First-principles data

Interstitial N in bixbyite In2O3 (space group Ia-3) (net spin 0 μB at charge +3 and 1 μB at charge +2) was studied in DD-r2SCAN, where its ΔQ in the one-dimensional configuration coordinate diagram (+3/+2) equals 4.35 amu^½ Å and its maximum ionic displacement between the +3 and +2 charge states equals 0.58 Å.

Hf_Al–Vac_N in aluminum nitride (AlN) (net spin 0 μB at charge +2 and 1 μB at charge +1) was studied in r2SCAN meta-GGA (remark: the pair isn't bound at some charges), where its ΔQ in the one-dimensional configuration coordinate diagram (+2/+1) equals 1.52 amu^½ Å and its maximum ionic displacement between the +2 and +1 charge states equals 0.13 Å.

Within r2SCAN meta-GGA, a H_i center in gallium phosphide (GaP) (net spin 0 μB at charge +1 and 1 μB at charge 0, in a metastable form at charge 0) (remark: one charge is never the lowest (negative U)) is found to have a ΔQ in the one-dimensional configuration coordinate diagram (+1/0) of 2.14 amu^½ Å and a maximum ionic displacement between the +1 and 0 charge states of 0.19 Å.

Within HSE06 hybrid DFT, Zn_Si–Cr_i in Si (net spin 3 μB at charge +1 and 4 μB at charge 0) is found to have a ΔQ in the one-dimensional configuration coordinate diagram (+1/0) of 1.36 amu^½ Å and a maximum ionic displacement between the +1 and 0 charge states of 0.09 Å.

Within HSE06+D3(BJ), an O vacancy near the a-Al2O3/SnO(001) interface (4.9 Å into the amorphous Al2O3 from interface 2, at a site bonded to 3 Al) (remark: one site in one model; a lower structure may be missing; this method missed its lab check; includes rebonding) is found to have a ΔQ = (Σ m_i ΔR_i²)^½ between charge states +2 and 0 of 17.0 amu^½ Å.

Within DD-r2SCAN, P on C's site next to P on Si's site in 4H-SiC (space group P63mc) (on the hexagonal site of C and the quasi-cubic site of Si, net spin 0 μB at charge +2 and 1 μB at charge +1) (remark: one charge is never the lowest (negative U); the pair isn't bound at some charges) is found to have a ΔQ in the one-dimensional configuration coordinate diagram (+2/+1) of 1.46 amu^½ Å and a maximum ionic displacement between the +2 and +1 charge states of 0.22 Å.

Within DD-r2SCAN, a B_i center in low quartz (SiO2) (net spin 0 μB at charge -1 and 1 μB at charge -2, in a metastable form at charge -2) is found to have a ΔQ in the one-dimensional configuration coordinate diagram (-1/-2) of 3.60 amu^½ Å and a maximum ionic displacement between the -1 and -2 charge states of 0.49 Å.

Within r2SCAN meta-GGA, B_Ga–Li_Ga in gallium nitride (GaN) (net spin 1 μB at charge +1 and 0 μB at charge 0, in a metastable form at charge +1) (remark: the same atoms are lower as another defect; the spin is unsure; one charge would lose its carrier to a band) is found to have a ΔQ in the one-dimensional configuration coordinate diagram (+1/0) of 0.79 amu^½ Å and a maximum ionic displacement between the +1 and 0 charge states of 0.09 Å.

A Sb_Y center in cubic Y2O3 (space group Ia-3, no. 206) (on the Y site with 6 O neighbours at a mean 2.28 Å, net spin 1 μB at charge +1 and 0 μB at charge 0) was studied in HISS (remark: one charge is never the lowest (negative U)), where its ΔQ in the one-dimensional configuration coordinate diagram (+1/0) equals 2.83 amu^½ Å and its maximum ionic displacement between the +1 and 0 charge states equals 0.34 Å.

A Ta_In center in indium phosphide (InP) (net spin 1 μB at charge +1 and 2 μB at charge 0) was studied in r2SCAN meta-GGA, where its ΔQ in the one-dimensional configuration coordinate diagram (+1/0) equals 1.36 amu^½ Å and its maximum ionic displacement between the +1 and 0 charge states equals 0.04 Å.

Within HSE06 hybrid DFT, Sc on Hf's site next to a vacancy of O in HfZrO4 (space group Pc) (on the O site with 2 Hf + 2 Zr neighbours at a mean 2.19 Å, net spin 1 μB at charge -2 and 0 μB at charge -3, in a metastable form at charge -3) (remark: the pair isn't bound at some charges) is found to have a ΔQ in the one-dimensional configuration coordinate diagram (-2/-3) of 1.85 amu^½ Å and a maximum ionic displacement between the -2 and -3 charge states of 0.11 Å.

Within DD-r2SCAN, a F_O center in hafnon (HfSiO4) (net spin 0 μB at charge +1 and 1 μB at charge 0) (remark: one charge is never the lowest (negative U)) is found to have a ΔQ in the one-dimensional configuration coordinate diagram (+1/0) of 4.90 amu^½ Å and a maximum ionic displacement between the +1 and 0 charge states of 0.71 Å.